First-principles data

When Rh2AuZn9 (P4/mmm) is calculated with r2SCAN, the Rh-4d N(EF) per eV per Rh atom is 0.46, the Au-5d N(EF) per eV per Au atom is 0.044 and the Zn-3d N(EF) per eV per Zn atom is 0.007.

When Nb6W5Al (Immm) is calculated with r2SCAN, the Nb-4d N(EF) per eV per Nb atom is 0.47, the W-5d N(EF) per eV per W atom is 0.47 and the Al-3p N(EF) per eV per Al atom is 0.27.

When Sc2RhAg (Fm-3m) is calculated with r2SCAN, the Sc-3d N(EF) per eV per Sc atom is 0.66, the Rh-4d N(EF) per eV per Rh atom is 0.38 and the Ag-4d N(EF) per eV per Ag atom is 0.080.

We ran r2SCAN on HfZrP2S2 (Imm2) and found that its Hf-5d N(EF) per eV per Hf atom is 0.26, its Zr-4d N(EF) per eV per Zr atom is 0.29, its P-3p N(EF) per eV per P atom is 0.13 and its S-3p N(EF) per eV per S atom is 0.052.

When Ti2Pd3Al (Cmmm) is calculated with r2SCAN, the Ti-3d N(EF) per eV per Ti atom is 1.15, the Pd-4d N(EF) per eV per Pd atom is 0.34 and the Al-3p N(EF) per eV per Al atom is 0.32.

When LaYRu2Sn2 (Cm) is calculated with r2SCAN, the La-5d N(EF) per eV per La atom is 0.22, the La-4f N(EF) per eV per La atom is 0.044, the Y-4d N(EF) per eV per Y atom is 0.16, the Ru-4d N(EF) per eV per Ru atom is 0.45, the Sn-5s N(EF) per eV per Sn atom is 0.023 and the Sn-5p N(EF) per eV per Sn atom is 0.21.

When La2Al3Si2 (C2/m) is calculated with r2SCAN, the La-5d N(EF) per eV per La atom is 0.58, the La-4f N(EF) per eV per La atom is 0.082, the Al-3p N(EF) per eV per Al atom is 0.22 and the Si-3p N(EF) per eV per Si atom is 0.22.

When CaLa4P5 (Immm) is calculated with r²SCAN+rVV10, the Ca-3d N(EF) per eV per Ca atom is 0.20, the La-5d N(EF) per eV per La atom is 0.17, the La-4f N(EF) per eV per La atom is 0.13 and the P-3p N(EF) per eV per P atom is 1.00.

When L12 hafnium trialuminide is calculated with r2SCAN, the Hf-5d N(EF) per eV per Hf atom is 0.72 and the Al-3p N(EF) per eV per Al atom is 0.18.

We ran r2SCAN on Y3Pd (Cmcm) and found that its Y-4d N(EF) per eV per Y atom is 0.93 and its Pd-4d N(EF) per eV per Pd atom is 0.098.

When CaIr3Ge7 (R-3c) is calculated with r2SCAN, the Ca-3d N(EF) per eV per Ca atom is 0.17, the Ir-5d N(EF) per eV per Ir atom is 0.22, the Ge-4s N(EF) per eV per Ge atom is 0.036 and the Ge-4p N(EF) per eV per Ge atom is 0.22.

We ran r2SCAN on Ba4PdAg3 (Pmm2) and found that its Ba-5d N(EF) per eV per Ba atom is 0.92, its Pd-4d N(EF) per eV per Pd atom is 0.11 and its Ag-4d N(EF) per eV per Ag atom is 0.026.

When cobalt distannide (CoSn2) (I4/mcm) is calculated with r2SCAN, the Co-3d N(EF) per eV per Co atom is 0.49, the Sn-5s N(EF) per eV per Sn atom is 0.039 and the Sn-5p N(EF) per eV per Sn atom is 0.14.

We ran r2SCAN on NbNiSn (F-43m) and found that its Nb-4d N(EF) per eV per Nb atom is 2.20, its Ni-3d N(EF) per eV per Ni atom is 0.90, its Sn-5s N(EF) per eV per Sn atom is 0.017 and its Sn-5p N(EF) per eV per Sn atom is 0.18.

When Mg2Au4ZnAl (R-3m) is calculated with r2SCAN, the Au-5d N(EF) per eV per Au atom is 0.058, the Zn-3d N(EF) per eV per Zn atom is 0.005 and the Al-3p N(EF) per eV per Al atom is 0.36.

We ran r2SCAN on Zr2P (Pnma) and found that its Zr-4d N(EF) per eV per Zr atom is 1.00 and its P-3p N(EF) per eV per P atom is 0.11.

We ran r2SCAN on Ru5Al4Sn (P4/mmm) and found that its Ru-4d N(EF) per eV per Ru atom is 1.14, its Al-3p N(EF) per eV per Al atom is 0.15, its Sn-5s N(EF) per eV per Sn atom is 0.009 and its Sn-5p N(EF) per eV per Sn atom is 0.11.

We ran r2SCAN on LaGa3 (C2/m) and found that its La-5d N(EF) per eV per La atom is 0.30, its La-4f N(EF) per eV per La atom is 0.066, its Ga-4s N(EF) per eV per Ga atom is 0.024 and its Ga-4p N(EF) per eV per Ga atom is 0.098.

We ran r2SCAN on Ag6Al (R-3) and found that its Ag-4d N(EF) per eV per Ag atom is 0.047 and its Al-3p N(EF) per eV per Al atom is 0.57.

We ran r2SCAN on Sc5Sn4 (P6_3/mcm) and found that its Sc-3d N(EF) per eV per Sc atom is 0.85, its Sn-5s N(EF) per eV per Sn atom is 0.012 and its Sn-5p N(EF) per eV per Sn atom is 0.32.

We ran r2SCAN on La2Mn2Si2C (C2/m) and found that its La-5d N(EF) per eV per La atom is 0.49, its La-4f N(EF) per eV per La atom is 0.065, its Mn-3d N(EF) per eV per Mn atom is 0.76, its Si-3p N(EF) per eV per Si atom is 0.12 and its C-2p N(EF) per eV per C atom is 0.19.

When SrPdIn (Pnma) is calculated with r2SCAN, the Sr-4d N(EF) per eV per Sr atom is 0.39, the Pd-4d N(EF) per eV per Pd atom is 0.19, the In-5s N(EF) per eV per In atom is 0.049 and the In-5p N(EF) per eV per In atom is 0.69.

We ran r2SCAN on Pt8Zn2Sb (C2/m) and found that its Pt-5d N(EF) per eV per Pt atom is 0.71, its Zn-3d N(EF) per eV per Zn atom is 0.013, its Sb-5s N(EF) per eV per Sb atom is 0.12 and its Sb-5p N(EF) per eV per Sb atom is 0.30.

We ran r2SCAN on ZrTiCo (P4/nmm) and found that its Zr-4d N(EF) per eV per Zr atom is 0.82, its Ti-3d N(EF) per eV per Ti atom is 0.63 and its Co-3d N(EF) per eV per Co atom is 0.58.

We ran r2SCAN on Zr3MoRh2 (P-3m1) and found that its Zr-4d N(EF) per eV per Zr atom is 0.47, its Mo-4d N(EF) per eV per Mo atom is 0.42 and its Rh-4d N(EF) per eV per Rh atom is 0.57.

When Ag2CuAsSe4 (I-4) is calculated with r²SCAN+rVV10, the Ag-4d N(EF) per eV per Ag atom is 0.005, the Cu-3d N(EF) per eV per Cu atom is 0.015, the As-4s N(EF) per eV per As atom is 0.001, the As-4p N(EF) per eV per As atom is 0.00 and the Se-4p N(EF) per eV per Se atom is 0.012.

We ran r2SCAN on VCrMnSi (F-43m) and found that its V-3d N(EF) per eV per V atom is 0.25, its Cr-3d N(EF) per eV per Cr atom is 0.89, its Mn-3d N(EF) per eV per Mn atom is 0.82 and its Si-3p N(EF) per eV per Si atom is 0.024.

We ran r²SCAN+U+rVV10 on NaCu2MnBr6 (C2/c) and found that its Cu-3d N(EF) per eV per Cu atom is 1.41, its Mn-3d N(EF) per eV per Mn atom is 0.17 and its Br-4p N(EF) per eV per Br atom is 0.38.

When ordered RuGa0.25Al0.75 (Pmmm) is calculated with r2SCAN, the Ru-4d N(EF) per eV per Ru atom is 1.36, the Ga-4s N(EF) per eV per Ga atom is 0.009, the Ga-4p N(EF) per eV per Ga atom is 0.14 and the Al-3p N(EF) per eV per Al atom is 0.15.

When CoIr7 (Fm-3m) is calculated with r2SCAN, the Co-3d N(EF) per eV per Co atom is 0.93 and the Ir-5d N(EF) per eV per Ir atom is 0.68.

We ran r2SCAN on Ru2In2Ga (P4/mbm) and found that its Ru-4d N(EF) per eV per Ru atom is 0.85, its In-5s N(EF) per eV per In atom is 0.013, its In-5p N(EF) per eV per In atom is 0.15, its Ga-4s N(EF) per eV per Ga atom is 0.004 and its Ga-4p N(EF) per eV per Ga atom is 0.066.

We ran r2SCAN on MnNi5Sb (P4/mmm) and found that its Mn-3d N(EF) per eV per Mn atom is 0.23, its Ni-3d N(EF) per eV per Ni atom is 0.68, its Sb-5s N(EF) per eV per Sb atom is 0.039 and its Sb-5p N(EF) per eV per Sb atom is 0.31.